Relaxed structures from a DFT study of Zn on Hf's site near the interface of amorphous HfO2 on amorphous InGaZn4O7

They can include metastable forms and reference structures, such as a clean host or a free molecule. Learned potentials proposed many of the starting structures, and made any amorphous part.

A periodic cell (Ga11Hf39In11O157Zn45, charge -2), relaxed in r2SCAN:
263
Lattice="11 0 0 0 11 0 0 0 26.5684" pbc="T T T"
O 4.334 8.553 0.103
In 1.209 2.611 0.559
O 2.942 6.427 0.629
O 10.913 7.123 0.586
O 9.724 9.486 0.936
O 6.696 8.908 0.991
Zn 7.329 7.092 1.139
Zn 0.247 10.687 1.225
O 6.188 5.526 1.327
Zn 5.958 1.721 1.372
Zn 2.85 8.31 1.436
O 1.319 4.499 1.497
In 7.963 10.45 1.593
O 5.144 10.954 1.572
O 1.846 9.839 1.824
Zn 4.399 5.96 1.928
O 10.78 1.556 1.968
Zn 3.291 0.101 2.13
Zn 10.168 7.895 2.215
O 2.514 1.872 2.331
O 7.742 1.378 2.363
O 5.318 3.217 2.394
Zn 5.484 9.143 2.564
O 8.835 4.076 2.697
Zn 6.861 4.298 2.706
Ga 9.253 2.313 2.754
O 8.42 7.228 2.808
O 4.24 7.742 2.873
Zn 1.463 5.145 3.23
Zn 0.962 1.841 3.595
In 3.675 3.147 3.594
O 3.462 5.372 3.616
O 7.045 9.922 3.61
O 0.1 6.471 3.687
O 10.25 9.143 3.945
O 4.004 10.569 4.015
In 9.016 5.668 4.12
Zn 5.803 0.253 4.34
O 1.704 3.474 4.445
O 9.942 1.852 4.497
Zn 8.206 8.653 4.457
O 7.035 4.873 4.609
Ga 3.64 7.014 4.574
O 2.199 8.303 4.618
Zn 10.147 10.923 4.721
Ga 0.407 7.925 4.782
O 5.013 2.073 4.959
O 1.265 0.285 5.056
Ga 2.728 10.011 5.135
Zn 6.324 3.364 5.486
O 8.255 7.168 5.684
O 5.032 7.367 5.726
Zn 1.03 4.651 5.902
O 10.02 4.929 5.862
Zn 9.55 3.032 6.082
Zn 6.512 6.136 6.105
O 8.9 10.396 6.12
O 2.342 6.051 6.294
O 6 10.854 6.363
Ga 1.185 1.345 6.595
O 0.077 7.917 6.587
Zn 4.659 1.308 6.71
O 7.75 2.414 6.724
Zn 5.345 8.992 6.736
Ga 7.676 0.495 6.934
O 0.44 2.972 6.925
O 5.347 4.497 6.894
O 3.292 9.502 6.87
In 9.46 6.556 7.326
O 2.851 1.142 7.374
Zn 10.196 9.556 7.373
Zn 3.693 5.278 7.471
Zn 1.985 7.642 7.545
O 0.132 0.28 7.693
O 7.625 5.514 7.981
O 6.341 8.345 8.337
In 6.584 3.638 8.423
Ga 2.661 10.458 8.445
O 5.232 2.002 8.466
O 7.699 0.263 8.748
Zn 0.644 3.869 8.711
O 10.685 5.553 8.724
O 3.502 6.89 8.838
O 9.398 8.383 8.756
O 1.466 9.076 8.829
O 2.606 4.133 8.881
Zn 3.327 2.346 9.187
Ga 0.242 0.92 9.428
Zn 4.635 8.354 9.457
Zn 5.747 0.543 9.614
In 6.735 6.455 9.611
O 4.196 10.25 9.576
O 2.048 0.773 9.813
O 10.664 2.587 9.8
In 7.703 9.337 9.807
O 5.355 4.878 10.027
In 10.957 8.944 10.316
Zn 8.278 1.335 10.448
O 7.373 3.101 10.403
In 3.3 5.505 10.441
O 10.108 10.884 10.391
Ga 10.283 5.906 10.458
O 8.435 6.111 10.875
O 6.059 7.993 10.856
O 4.093 2.088 11.018
O 0.542 7.1 11.056
O 6.901 10.983 11.096
Zn 5.584 3.347 11.376
O 8.949 8.861 11.499
In 3.335 10.975 11.523
Zn 8.415 4.256 11.639
O 10.417 4.535 11.704
Zn 10.752 2.608 11.768
O 1.588 9.776 11.889
O 2.292 4.586 12.049
O 3.725 6.897 12.066
Zn 2.069 7.94 12.172
O 9.074 1.58 12.323
Zn 9.414 10.611 12.276
Zn 2.74 2.654 12.364
Zn 8.329 7.378 12.558
Ga 5.172 7.942 12.605
O 4.736 9.738 12.558
O 1.029 1.788 12.912
Zn 6.391 10.785 12.963
Zn 0.537 5.44 13.071
O 5.145 4.017 13.164
O 3.727 0.918 13.446
O 6.58 7.024 13.409
O 8.162 4.082 13.546
Zn 3.462 5.097 13.607
Zn 1.049 10.832 13.675
O 6.535 1.62 13.795
O 1.406 7.084 13.758
Ga 8.274 2.258 13.923
O 9.573 6.62 13.872
O 10.22 9.931 13.889
Zn 6.477 5.087 13.992
O 2.939 3.184 14.34
O 7.226 9.607 14.283
Zn 10.754 8.08 14.375
O 10.908 4.219 14.58
Zn 4.078 10.245 14.587
Hf 4.794 2.244 14.683
O 4.554 8.197 14.677
O 2.192 9.666 14.828
Hf 1.123 2.657 14.961
O 9.344 1.506 15.216
Hf 9.266 5.197 15.335
O 3.135 5.734 15.423
Hf 2.6 7.681 15.417
Hf 8.8 10.315 15.43
O 1.017 0.805 15.53
Hf 6.558 7.866 15.537
O 7.28 5.897 15.6
O 4.75 0.681 16.012
O 5.087 3.746 16.055
O 8.498 8.341 16.141
O 8.127 3.702 16.193
O 0.675 7.84 16.154
O 7.532 0.454 16.555
O 10.33 9.937 16.648
O 1.815 3.313 16.733
Hf 1.374 10.262 16.86
O 5.43 6.624 16.998
O 5.903 9.137 17.004
Hf 3.389 4.62 17.141
O 9.783 5.984 17.079
O 2.975 8.804 17.12
Hf 8.689 2.075 17.32
Hf 6.635 4.78 17.417
Hf 10.185 7.97 17.537
Hf 5.831 0.12 17.665
O 1.958 0.728 18.024
O 10.213 3.47 17.983
Hf 4.508 7.955 18.176
O 10.176 0.993 18.266
O 2.986 6.277 18.285
Hf 0.908 2.324 18.506
O 7.342 3.063 18.469
O 4.932 4.37 18.493
O 0.575 9.245 18.602
O 7.713 5.929 18.764
O 8.811 8.756 18.943
O 7.547 0.539 19.005
O 2.428 3.807 19.046
O 4.745 9.914 18.968
O 5.039 1.534 19.114
Hf 9.63 5.095 19.194
O 0.178 6.71 19.183
Hf 9.324 10.726 19.624
O 5.611 7.456 19.843
Hf 1.822 5.644 20.044
Hf 4.214 3.258 20.061
Hf 7.669 7.693 20.253
O 0.7 1.856 20.436
O 0.19 4.434 20.412
Hf 1.144 8.881 20.437
Hf 4.374 0.061 20.545
Hf 7.321 2.142 20.49
O 8.792 3.724 20.558
O 2.422 10.396 20.639
O 2.721 7.55 20.678
O 9.09 1.262 20.949
O 9.07 6.479 20.881
O 10.847 10.346 20.988
O 5.926 3.596 21.05
O 3.394 1.746 21.18
O 3.364 4.803 21.247
O 8.325 9.605 21.298
O 6.193 0.566 21.372
Hf 10.335 2.876 21.645
Hf 4.65 7.509 21.7
O 4.714 9.544 21.89
Hf 1.621 0.811 21.973
O 6.717 8.025 22.142
O 10.967 8.023 22.057
O 1.289 5.883 22.306
O 1.398 2.958 22.642
O 5.49 5.986 22.679
Hf 9.879 6.212 22.72
Hf 6.589 10.115 22.721
O 7.473 2.458 22.769
Hf 9.852 9.906 22.766
O 10.765 0.938 22.985
Hf 6.397 4.19 22.982
O 1.535 9.702 23.031
O 10.092 4.247 23.127
Hf 2.574 4.389 23.096
O 7.974 5.633 23.196
Hf 1.529 7.642 23.449
O 3.549 7.577 23.424
O 4.482 3.483 23.595
O 2.695 0.852 23.717
O 8.935 8.074 23.686
O 8.248 10.892 23.657
Hf 7.015 7.135 24.122
O 5.667 0.459 24.213
O 6.026 8.89 24.491
O 10.949 6.755 24.576
O 2.381 5.696 24.743
Hf 7.368 1.627 24.753
O 10.622 9.805 24.786
Zn 10.403 0.863 24.9
Hf 4.043 1.903 24.882
O 7.334 3.81 24.895
Zn 9.403 3.823 24.914
Hf 1.949 10.408 24.971
O 5.581 6.107 25.287
O 2.018 8.406 25.341
Hf 3.866 7.102 25.424
O 9.137 1.995 25.57
Hf 9.847 8.138 25.691
O 2.726 2.996 25.76
O 3.653 0.031 25.901
O 10.997 4.075 25.938
O 8.145 7.127 25.916
O 5.661 2.411 26.106
Hf 5.516 10.119 26.084
O 0.893 0.68 26.172
O 7.231 0.207 26.331
Zn 6.101 4.418 26.27
Hf 1.068 5.655 26.397

A periodic cell (Ga11Hf39In11O157Zn45, charge +4), relaxed in r2SCAN:
263
Lattice="11 0 0 0 11 0 0 0 26.5684" pbc="T T T"
O 4.367 8.601 0.137
In 1.26 2.64 0.538
O 10.923 7.208 0.623
O 2.91 6.489 0.665
O 9.679 9.553 0.931
Zn 0.163 10.818 1.032
O 6.654 8.988 1.075
Zn 7.298 7.154 1.209
O 6.168 5.56 1.35
Zn 5.957 1.809 1.392
O 1.324 4.516 1.391
O 5.168 0.018 1.522
Zn 2.853 8.376 1.494
O 1.831 9.954 1.569
In 7.962 10.525 1.661
O 10.79 1.638 1.915
Zn 3.281 0.154 2.01
Zn 4.4 6.046 1.98
O 2.561 1.943 2.239
Zn 10.143 8.002 2.245
O 7.752 1.487 2.311
O 5.401 3.251 2.538
O 8.858 4.169 2.684
Zn 6.905 4.383 2.738
Zn 5.43 9.241 2.69
Ga 9.272 2.397 2.75
O 8.393 7.312 2.826
O 4.218 7.793 2.899
Zn 1.435 5.184 3.154
Zn 0.976 1.865 3.546
In 3.668 3.208 3.621
O 3.428 5.412 3.588
O 0.108 6.526 3.65
O 7.039 10.018 3.636
O 4.037 10.555 3.894
O 10.253 9.193 3.952
In 9.039 5.757 4.13
Zn 5.789 0.345 4.388
O 1.675 3.528 4.357
O 9.957 1.898 4.469
O 7.071 4.9 4.633
O 2.199 8.369 4.572
Zn 8.212 8.801 4.589
Ga 3.587 7.009 4.658
Zn 10.183 10.981 4.721
Ga 0.421 7.968 4.772
O 1.325 0.362 5.006
O 4.968 2.112 4.991
Ga 2.766 10.061 5.093
Zn 6.338 3.37 5.487
O 8.232 7.216 5.694
O 5.059 7.403 5.71
Zn 1.05 4.706 5.856
O 10.043 4.996 5.851
Zn 9.572 3.092 6.067
Zn 6.52 6.159 6.125
O 8.89 10.392 6.079
O 2.406 6.112 6.225
O 6.006 10.902 6.372
Ga 1.207 1.4 6.569
O 0.092 7.941 6.577
O 7.767 2.451 6.699
Zn 5.363 9.024 6.734
Zn 4.667 1.35 6.756
O 3.328 9.573 6.828
Ga 7.699 0.535 6.914
O 0.477 3.039 6.884
O 5.366 4.559 6.877
In 9.475 6.593 7.334
O 2.853 1.198 7.385
Zn 10.227 9.596 7.36
Zn 3.703 5.32 7.495
Zn 1.985 7.68 7.547
O 0.116 0.345 7.642
O 7.623 5.564 7.966
O 6.362 8.387 8.347
In 6.606 3.686 8.427
Ga 2.684 10.51 8.417
O 5.232 2.073 8.494
O 7.723 0.317 8.73
Zn 0.654 3.914 8.683
O 10.712 5.606 8.722
O 9.421 8.428 8.749
O 3.491 6.939 8.837
O 1.479 9.137 8.797
O 2.618 4.197 8.886
Zn 3.316 2.4 9.196
Ga 0.249 0.961 9.387
Zn 4.641 8.403 9.426
Zn 5.775 0.578 9.579
In 6.74 6.51 9.605
O 4.21 10.299 9.571
O 2.053 0.811 9.807
O 10.691 2.63 9.789
In 7.745 9.392 9.792
O 5.357 4.942 10.04
In 10.978 8.976 10.285
Zn 8.303 1.391 10.407
O 7.379 3.153 10.411
O 10.135 10.912 10.364
In 3.301 5.558 10.455
Ga 10.311 5.949 10.455
O 8.451 6.164 10.861
O 6.044 8.046 10.862
O 4.078 2.152 11.039
O 6.919 0.023 11.068
O 0.571 7.145 11.064
Zn 5.586 3.411 11.374
In 3.326 0.017 11.48
O 8.972 8.925 11.522
Zn 8.443 4.304 11.612
Zn 10.812 2.655 11.743
O 10.44 4.582 11.711
O 1.596 9.832 11.939
O 2.322 4.621 12.098
O 3.708 6.929 12.14
Zn 2.05 7.982 12.186
O 9.114 1.629 12.27
Zn 9.499 10.671 12.254
Zn 2.78 2.695 12.41
Zn 8.317 7.411 12.502
Ga 5.18 7.983 12.569
O 4.731 9.799 12.61
Zn 6.415 10.839 12.904
O 1.042 1.853 12.977
Zn 0.604 5.46 13.047
O 5.175 4.064 13.201
O 3.714 0.991 13.437
O 6.579 7.095 13.429
O 8.198 4.143 13.552
Zn 3.505 5.162 13.653
Zn 1.082 10.903 13.695
O 6.544 1.649 13.771
Ga 8.278 2.301 13.813
O 1.352 7.153 13.805
O 9.533 6.681 13.866
Zn 6.518 5.16 13.974
O 10.219 10.046 13.965
Zn 10.677 8.158 14.31
O 7.151 9.659 14.333
O 2.985 3.227 14.375
O 10.951 4.266 14.599
Zn 4.147 10.31 14.555
Hf 4.839 2.306 14.704
O 4.558 8.235 14.733
O 2.269 9.803 14.87
Hf 1.157 2.707 14.988
O 9.282 1.544 15.159
Hf 9.298 5.248 15.274
Hf 2.609 7.775 15.359
Hf 8.701 10.37 15.381
O 3.105 5.819 15.492
Hf 6.572 7.895 15.532
O 0.978 0.877 15.644
O 7.319 5.967 15.637
O 4.765 0.692 15.984
O 5.118 3.79 16.096
O 0.55 8.264 16.113
O 8.656 8.458 16.147
O 8.163 3.781 16.201
O 7.497 0.492 16.56
O 1.89 3.398 16.764
Hf 1.438 10.278 16.879
O 5.386 6.548 17.021
O 5.947 9.097 17.038
O 10.165 10.44 17.025
O 9.932 5.895 17.102
O 2.957 8.746 17.135
Hf 8.686 2.117 17.154
Hf 3.444 4.721 17.212
Hf 6.626 4.76 17.405
Hf 10.244 7.838 17.607
Hf 5.812 0.087 17.675
O 10.125 0.598 17.953
O 2.069 0.705 18.08
O 10.232 3.185 18.066
Hf 4.515 7.918 18.187
O 7.302 2.917 18.378
Hf 1.099 2.356 18.493
O 3.014 6.29 18.489
O 4.963 4.336 18.572
O 0.588 9.181 18.558
O 7.756 5.849 18.784
O 7.448 0.272 19.035
O 8.828 8.523 18.962
O 4.701 9.88 18.954
O 2.466 3.787 19.117
O 5.112 1.497 19.208
Hf 9.637 4.979 19.235
O 0.194 6.7 19.308
Hf 9.191 10.482 19.67
O 5.608 7.379 19.863
Hf 4.233 3.215 20.136
Hf 1.828 5.551 20.208
Hf 7.665 7.504 20.281
O 0.644 1.751 20.354
Hf 7.257 2.013 20.353
O 0.185 4.326 20.408
Hf 1.097 8.736 20.408
O 8.744 3.611 20.458
O 2.43 10.236 20.615
Hf 4.371 10.972 20.565
O 9.055 1.16 20.768
O 8.996 6.259 21.033
O 2.62 7.428 20.984
O 10.822 10.21 20.959
O 3.325 1.656 21.136
O 5.954 3.451 21.121
O 8.297 9.479 21.279
O 6.186 0.513 21.44
O 3.354 4.704 21.403
Hf 10.237 2.721 21.563
Hf 4.694 7.346 21.734
Hf 1.581 0.658 21.858
O 4.756 9.406 21.854
O 10.971 7.886 22.062
O 6.742 7.91 22.195
O 1.198 5.695 22.434
O 7.717 2.426 22.747
O 1.262 2.817 22.7
O 5.756 5.842 22.652
Hf 6.613 9.976 22.671
Hf 9.978 6.117 22.806
O 10.737 0.857 22.875
Hf 10.002 9.783 22.859
Hf 6.414 3.995 23.043
O 1.425 9.632 22.994
O 10.104 4.088 23.091
Hf 2.523 4.223 23.311
Hf 1.642 7.551 23.387
O 3.684 7.439 23.462
O 2.669 0.72 23.635
O 4.507 3.391 23.575
O 8.301 10.703 23.618
O 8.151 5.38 23.74
O 8.958 7.967 23.708
Hf 7.039 7.075 24.168
O 5.729 0.555 24.26
Zn 0.299 2.06 24.412
O 6.099 8.898 24.527
Hf 7.735 1.356 24.628
O 0.006 6.767 24.615
Hf 4.053 1.784 24.814
O 2.405 5.699 24.778
O 10.703 9.722 24.826
Zn 9.144 3.986 24.943
Hf 1.838 10.37 24.948
O 9.499 2.094 25.148
O 7.13 3.42 25.067
O 2.384 2.982 25.188
O 5.582 6.058 25.298
O 2.117 8.381 25.256
Hf 3.885 7.12 25.501
Hf 9.841 8.156 25.731
O 3.637 0.025 25.867
O 10.846 4.206 25.901
O 0.895 0.838 26.025
O 8.075 7.233 26.003
Hf 5.528 10.162 26.083
Zn 5.912 4.401 26.324
O 7.264 0.332 26.354
O 5.112 2.629 26.379
Hf 1.029 5.759 26.368

A periodic cell (Ga11Hf39In11O157Zn45), relaxed in r2SCAN:
263
Lattice="11 0 0 0 11 0 0 0 26.5684" pbc="T T T"
O 4.392 8.594 0.127
In 1.25 2.655 0.549
O 10.926 7.203 0.625
O 2.919 6.494 0.67
O 9.689 9.558 0.928
O 6.714 9.006 1.002
Zn 0.176 10.814 1.037
Zn 7.308 7.164 1.185
O 6.165 5.585 1.341
Zn 5.913 1.811 1.408
O 1.343 4.523 1.419
O 5.152 0.014 1.534
Zn 2.854 8.385 1.467
O 1.825 9.947 1.59
In 7.965 10.544 1.641
O 10.778 1.637 1.927
Zn 4.399 6.043 1.98
Zn 3.273 0.156 2.051
Zn 10.143 8.007 2.236
O 7.741 1.487 2.338
O 2.538 1.951 2.258
O 5.382 3.269 2.541
Zn 5.471 9.219 2.595
O 8.867 4.17 2.688
Zn 6.899 4.397 2.729
Ga 9.262 2.402 2.756
O 8.401 7.312 2.824
O 4.224 7.815 2.893
Zn 1.441 5.19 3.174
Zn 0.969 1.871 3.555
In 3.665 3.209 3.621
O 3.429 5.428 3.603
O 7.031 10.008 3.622
O 0.105 6.523 3.668
O 10.255 9.2 3.948
O 3.983 10.625 3.943
In 9.025 5.755 4.134
Zn 5.766 0.323 4.366
O 1.678 3.527 4.385
O 9.947 1.907 4.479
Zn 8.2 8.767 4.533
O 7.064 4.922 4.636
Ga 3.597 7.042 4.625
O 2.189 8.376 4.579
Zn 10.162 10.985 4.72
Ga 0.41 7.972 4.778
O 1.283 0.358 5.026
O 4.975 2.119 4.995
Ga 2.74 10.071 5.115
Zn 6.314 3.407 5.479
O 8.261 7.233 5.696
O 5.038 7.412 5.716
Zn 1.041 4.71 5.87
O 10.036 4.991 5.859
Zn 9.555 3.094 6.073
Zn 6.516 6.185 6.119
O 8.888 10.419 6.091
O 2.383 6.113 6.241
O 5.995 10.898 6.365
Ga 1.192 1.399 6.583
O 0.095 7.956 6.583
Zn 4.662 1.357 6.747
O 7.756 2.455 6.708
Zn 5.349 9.03 6.736
O 3.298 9.556 6.846
Ga 7.68 0.539 6.92
O 0.462 3.036 6.899
O 5.349 4.543 6.894
In 9.468 6.601 7.334
O 2.846 1.185 7.378
Zn 10.206 9.601 7.36
Zn 3.699 5.328 7.482
Zn 1.991 7.694 7.543
O 0.112 0.341 7.661
O 7.632 5.555 7.981
O 6.347 8.379 8.332
In 6.589 3.682 8.422
Ga 2.675 10.507 8.438
O 5.231 2.051 8.491
O 7.705 0.305 8.734
Zn 0.649 3.913 8.696
O 10.701 5.601 8.724
O 9.408 8.427 8.742
O 3.491 6.932 8.829
O 1.468 9.136 8.814
O 2.611 4.184 8.888
Zn 3.322 2.394 9.206
Ga 0.248 0.959 9.405
Zn 4.641 8.387 9.445
Zn 5.756 0.576 9.609
In 6.748 6.491 9.615
O 4.203 10.286 9.576
O 2.052 0.815 9.812
O 10.679 2.627 9.792
In 7.715 9.377 9.792
O 5.358 4.925 10.04
In 10.963 8.977 10.297
Zn 8.285 1.38 10.421
O 7.378 3.145 10.405
O 10.118 10.916 10.363
In 3.303 5.548 10.452
Ga 10.304 5.944 10.461
O 6.074 8.04 10.848
O 8.453 6.147 10.876
O 4.091 2.127 11.038
O 6.914 0.018 11.085
O 0.56 7.145 11.053
Zn 5.587 3.39 11.38
In 3.342 0.014 11.52
O 8.96 8.898 11.491
Zn 8.439 4.291 11.628
O 10.443 4.571 11.707
Zn 10.786 2.641 11.755
O 1.597 9.828 11.913
O 3.728 6.956 12.043
O 2.324 4.628 12.093
Zn 2.077 7.987 12.161
Zn 9.447 10.652 12.243
O 9.096 1.618 12.289
Zn 2.759 2.689 12.39
Zn 8.336 7.412 12.544
Ga 5.187 7.975 12.573
O 4.736 9.771 12.579
O 1.039 1.841 12.947
Zn 6.403 10.808 12.941
Zn 0.587 5.449 13.064
O 5.164 4.04 13.191
O 6.578 7.048 13.4
O 3.731 0.951 13.465
O 8.198 4.119 13.547
Zn 3.486 5.106 13.675
Zn 1.066 10.884 13.688
O 6.548 1.636 13.791
O 1.42 7.115 13.753
Ga 8.281 2.29 13.865
O 9.566 6.665 13.883
O 10.231 9.975 13.872
Zn 6.513 5.115 13.975
Zn 10.768 8.121 14.318
O 7.196 9.608 14.278
O 2.971 3.209 14.372
O 10.941 4.268 14.611
Zn 4.099 10.272 14.588
Hf 4.819 2.256 14.705
O 4.547 8.207 14.695
O 2.209 9.728 14.871
Hf 1.153 2.703 14.989
O 9.318 1.524 15.177
Hf 9.295 5.247 15.341
Hf 2.601 7.71 15.401
Hf 8.775 10.344 15.376
O 3.117 5.759 15.499
Hf 6.545 7.864 15.514
O 0.988 0.857 15.573
O 7.29 5.914 15.61
O 4.783 0.686 16.022
O 5.103 3.758 16.098
O 0.66 7.919 16.129
O 8.493 8.359 16.12
O 8.168 3.752 16.204
O 7.554 0.454 16.568
O 10.281 9.995 16.626
O 1.861 3.333 16.776
Hf 1.345 10.266 16.854
O 5.415 6.563 17.021
O 5.907 9.107 17
O 9.837 6.011 17.124
Hf 8.743 2.082 17.231
Hf 3.422 4.644 17.22
O 2.942 8.743 17.167
Hf 6.633 4.734 17.409
Hf 10.122 8.023 17.458
Hf 5.862 0.082 17.678
O 10.249 3.477 17.944
O 1.966 0.705 18.039
Hf 4.519 7.923 18.176
O 10.158 1.005 18.286
O 7.304 2.909 18.384
Hf 0.929 2.31 18.498
O 3.033 6.251 18.456
O 4.962 4.307 18.568
O 0.444 9.291 18.588
O 7.738 5.849 18.793
O 7.518 0.329 19.045
O 8.802 8.637 18.962
O 4.761 9.868 18.968
O 2.453 3.759 19.112
O 5.103 1.475 19.2
Hf 9.672 5.066 19.195
O 0.278 6.757 19.385
Hf 9.36 10.617 19.587
O 5.622 7.404 19.861
Hf 4.212 3.183 20.122
Hf 1.853 5.541 20.178
Hf 7.683 7.579 20.272
O 0.692 1.789 20.426
Hf 7.293 2.028 20.377
O 8.783 3.607 20.419
O 0.19 4.347 20.403
Hf 1.074 8.681 20.368
O 2.443 10.209 20.593
Hf 4.382 10.957 20.565
O 9.065 1.15 20.898
O 2.669 7.433 20.927
O 9.011 6.319 21.013
O 10.879 10.224 20.982
O 5.94 3.445 21.117
O 3.346 1.629 21.165
O 8.348 9.511 21.316
O 6.201 0.517 21.435
O 3.353 4.673 21.404
Hf 10.261 2.759 21.577
Hf 4.695 7.378 21.723
Hf 1.601 0.625 21.863
O 4.776 9.423 21.879
O 10.987 7.915 22.071
O 6.761 7.92 22.181
O 1.224 5.728 22.43
O 5.725 5.863 22.637
O 7.702 2.458 22.747
O 1.269 2.838 22.739
Hf 6.667 9.988 22.653
Hf 9.973 6.144 22.785
Hf 9.984 9.821 22.838
O 10.776 0.849 22.91
Hf 6.397 4.021 23.036
O 1.487 9.63 23.015
O 10.108 4.136 23.077
Hf 2.524 4.243 23.303
Hf 1.637 7.571 23.406
O 3.677 7.451 23.46
O 4.5 3.406 23.592
O 8.306 10.736 23.65
O 2.662 0.739 23.655
O 8.123 5.407 23.668
O 8.964 7.984 23.706
Hf 7.048 7.088 24.17
O 5.727 0.59 24.274
Zn 0.325 2.073 24.43
O 6.13 8.925 24.516
Hf 7.727 1.407 24.633
O 0.007 6.768 24.615
Hf 4.052 1.795 24.833
O 2.408 5.701 24.793
O 10.714 9.715 24.816
Zn 9.169 4.009 24.904
Hf 1.845 10.376 24.96
O 9.505 2.1 25.125
O 7.125 3.463 25.056
O 2.378 2.989 25.218
O 5.584 6.069 25.284
O 2.116 8.381 25.282
Hf 3.886 7.122 25.499
Hf 9.849 8.152 25.719
O 3.644 0.016 25.866
O 10.861 4.207 25.903
O 0.899 0.84 26.045
O 8.112 7.176 25.977
Hf 5.548 10.171 26.09
Zn 5.913 4.407 26.328
O 7.258 0.389 26.363
O 5.076 2.65 26.399
Hf 1.03 5.744 26.379
